Calculated properties

| compound | method | mean linear thermal expansivity at 100 K [ppm/°C] | mean linear thermal expansivity at 200 K [ppm/°C] | mean linear thermal expansivity at 300 K [ppm/°C] | mean linear thermal expansivity at 400 K [ppm/°C] | mean linear thermal expansivity at 500 K [ppm/°C] | mean linear thermal expansivity at 700 K [ppm/°C] |
|---|---|---|---|---|---|---|---|
| hexagonal cuprous ferrite | r2SCAN+U | 1.7 | 4.5 | 6.1 | 6.9 | 7.3 | 7.7 |